Simulation summary

Task: estimate the HSE06 result for interstitial H near the Ge(001)/GeO2 interface (0.3 Å into the amorphous GeO2 from interface 1, bonded to 1 O at charge +1, bonded to 1 Ge at charge -1) (remark: one site in one model; the H stays a proton, with its electrons on the stack's own atoms; this method missed its lab check).
Answer: a_iso (73Ge, atom with the most spin, q = 0) -194.5 MHz